Computed values

formula  system  theory  remark  E_f(strained) − E_f(unstrained) for q = -2 at E_F = E_VBM, hydrostatic ΔV/V_0 = -1.5% [meV]  E_f(strained) − E_f(unstrained) for q = -2 at E_F = E_VBM, hydrostatic ΔV/V_0 = +1.5% [meV]  formation energy at -2% (001) biaxial strain relative to the unstrained crystal, charge state -2, Fermi level at the valence band maximum [meV]  formation energy at +2% (001) biaxial strain relative to the unstrained crystal, charge state -2, Fermi level at the valence band maximum [meV]  formation enthalpy change of the defect in charge state -2 with uniaxial loading along [100] to -1% strain, preferred orientation, Fermi energy at the valence-band edge [meV]  formation enthalpy change of the defect in charge state -2 with uniaxial loading along [100] to +1% strain, preferred orientation, Fermi energy at the valence-band edge [meV]
A-La2O3  copper atom occupying a lanthanum lattice site, energetically preferred configuration in each charge state  HSE06  not checked against measurements  67  -89  -34  -327  -73  -57